First-principles data

Ni₂Si (Pnma), interstitial B diffusion by r²SCAN+rVV10 on rescaled r²SCAN geometries (remark: not checked against measurements; reaching this path from the most stable site may cost more) → activation energy for migration along [010] neglecting zero-point energy 0.54 eV, migration energy E_m along [010] including r2SCAN ZPE 0.51 eV